First-principles data

[PBEsol on r2SCAN geometries] Ga atom occupying an Ta site in amorphous Ta4N5, mean over sites (remark: not checked against measurements; a learned potential made the glass; only 1 site gave a value; sites were chosen for an easy hop of the host's atom): activation energy of the vacancy hop relative to that of Ta itself (difference in barriers minus vacancy binding) = -0.61 eV
[PBEsol on r2SCAN geometries] Rh atom occupying an Ta site in amorphous Ta50N32O18, mean over sites (remark: not checked against measurements; a learned potential made the glass; some hops end in hardly any well; some hops differ from the host atom's; sites were chosen for an easy hop of the host's atom): activation energy of the vacancy hop relative to that of Ta itself (difference in barriers minus vacancy binding) = 0.27 eV